| formula | space group | system | method | remark | ionization energy [eV] | observed |
|---|---|---|---|---|---|---|
| orthorhombic potassium cyanide | Pmmn | (001) slab, d_slab = 21.1 Å | r²SCAN+rVV10 | - | 6.7 | - |
| ordered In0.8Ga0.2P | I-4 | (100) slab, d_slab = 18.3 Å | HSE06 | - | 4.9 | - |
| strontium dioxide | - | (100)-oriented film, thickness ~10 Å, Se replacing the outermost O atoms | optB86b-vdW | - | 5.1 | - |
| ScYN2 | I41/amd | (110) slab, d_slab = 16.6 Å | HSE06 | - | 3.5 | - |
| ordered Hg0.5Zn0.5Te | I-42d | (110) slab, d_slab = 8.9 Å | HSE06 | - | 5.5 | - |
| lonsdaleite elemental silicon | - | (10-11) slab, film thickness: 7.3 Å, termination: H | PBEsol | - | 4.7 | - |
| Zn3BeSe4 | I-42m | (100) slab, d_slab = 8.3 Å | PBEsol | - | 5.9 | - |
| Hg5S2Se2Te | I-4m2 | (100) surface, 6.5 Å film | r²SCAN | - | 5.3 | - |
| TlHCl2 | P21/m | 2D sheet, 2 layers thick | PBEsol | - | 6.8 | - |
| SnAu2SrS4 | I222 | (100) slab, d_slab = 9.7 Å | vdW-DF2 | - | 5.9 | - |
| Mn2TiO6 | P-31m | (10-10) slab, d_slab = 8.3 Å | HSE06 | not the ground state | 6.8 | - |
| Al5P4Sb | I-4 | (100) surface, 13.3 Å film | HISS+SOC | - | 5.5 | - |
| InMnF3 | Ama2 | (100) surface, 8.1 Å film | HISS | not the ground state | 6.1 | - |
| SnNb2O6 | C2/c | (001) surface, 5.6 Å film | optPBE-vdW | doubtful: the cells may differ in a second way, such as a distortion that only some of them made, so their differences needn't come from the stated change | 7.2 | - |
| CaOCl | C2/m | sheet, 2 layers | HISS | - | 9.2 | - |
| Cd3S2Te | Imm2 | (100) slab, d_slab = 4.3 Å | PBEsol+D3(BJ) | - | 5.8 | - |
| Ga3InPAs3 | P1 | (010) slab, d_slab = 8.1 Å | r²SCAN+D3(BJ)-ATM | - | 5.3 | - |
| Cd4MgSe2Te3 | R3m | (11-20) slab, d_slab = 8.9 Å | BEEF-vdW | - | 5.8 | - |
| SnCs2BrI3 | Immm | (100) slab, d_slab = 14.4 Å | AM05 | - | 4.3 | - |
| Hf4SSe6Te | Cm | sheet, 2 layers | optB88-vdW | doubtful | 5.5 | - |
| tin(II) sulfide | Cmc21 | 2D sheet, 2 layers thick | r²SCAN+rVV10 | - | 4.9 | SnS (Pnma): ionisation energy 4.71 eV (single crystal, 300 K, XPS) |
| strontium trisulfide | P-421m | (100) slab, d_slab = 16.6 Å | r²SCAN+D4 | - | 5.4 | - |
| tetragonal AuCsBr3 perovskite | I4/mmm | (100) slab, d_slab = 15.3 Å | WC | - | 6.3 | - |
| barium monoxide | P63/mmc | (10-10) slab, d_slab = 7.8 Å | r²SCAN+D3(BJ)-ATM | - | 2.9 | BaO (Fm-3m): ionisation energy 5 eV (photoemission threshold) |